Computed values

## Nb4CP3 [#156], S substituting for P (site 3 of 6), S doping level: 5.56%
r2SCAN+D3(BJ)-ATM results
DOS within ~0.4 eV of EF: 0.447 states/eV per atom

## NbW3Se8 [#25], neutral Se-site vacancy (site 1 of 4), supercell of 24 atoms
DFT (LDA) results
DOS within ~0.4 eV of EF: 0.312 states/eV per atom

## BaCaAu2Si2 [Pmm2]
DFT (LDA) results
DOS within ~0.4 eV of EF: 0.562 states/eV per atom

## VMoCo2Si2 [P-4m2]
WC results
remark: doubtful
DOS within ~0.4 eV of EF: 0.728 states/eV per atom

## Mo [Im-3m]
DFT (LDA) results
DOS within ~0.4 eV of EF: 0.634 states/eV per atom

## NbWS2Se2 [#156]
vdW-DF-cx results
DOS within ~0.4 eV of EF: 0.390 states/eV per atom

## TiMoTe4 [#187], Bi substituting for Mo, on 1 of 4 sublattice sites
rev-vdW-DF2 results
DOS within ~0.4 eV of EF: 0.700 states/eV per atom

## WReO6 [P4/mmm], Nb substituting for W, 1 in 4
DFT (PBE) results
remark: doubtful
DOS within ~0.4 eV of EF: 0.153 states/eV per atom

## Au3Ag2Cu7 [#115], Mn substituting for Cu (site 2 of 4), Mn doping level: 14.3%
DFT (PBE) results
DOS within ~0.4 eV of EF: 0.341 states/eV per atom
spin polarisation in the vicinity of the Fermi level: -25.03 %
total magnetization of the cell: 4.334 μ_B
maximum site-projected spin moment: 4.245 μ_B

## NbRuCuAl [Pmmm]
DFT (PBEsol) results
DOS within ~0.4 eV of EF: 0.542 states/eV per atom

## Hf2TaNbC4 [#10], B substituting for C (next to 3 Hf, 1 Nb and 2 Ta), B doping level: 12.5%
DFT (PBEsol) results
remark: doubtful: the k-mesh, or the interpolation on it, may be too coarse
DOS within ~0.4 eV of EF: 0.285 states/eV per atom

## ZrTa2C3 [P-3m1], Sc substituting for Ta, 1 in 8
optB88-vdW results
DOS within ~0.4 eV of EF: 0.262 states/eV per atom